DFT results

1. a-InGaZnO4 at a low density of 5.24 g/cm³, O atom (bonded to 2 Ga and 1 Zn; 3.86 Å from the defect) at an O vacancy holding two H (charge +2; as one H on metal and a hydroxyl; the missing O was bonded to 2 In and 2 Zn; nearest metals Zn at 1.9 Å, Zn at 2.0 Å, In at 2.3 Å, In at 2.7 Å and Ga at 3.5 Å): r²SCAN (remark: such values missed their lab check; a learned potential made the glass) nuclear quadrupole coupling constant C_Q of ¹⁷O 5.74 MHz, quadrupole asymmetry parameter η 0.52